Simulation summary

## (101) surface of α-cristobalite SiO2 with 4.9 Q³ silanols/nm², band of the antisymmetric B-Cl stretch of Cl bonded to B (mixed with the skeletal bend at B bonded to two Cl and O; one mode per cell) at the reacting site after the step O-H* + BCl3 → O-BCl2* + HCl, slab model with a cell area of 1.6 nm²
rev-vdW-DF2 results
remark: the product may have lower forms
mean length of the stretching bonds: 1.764 Å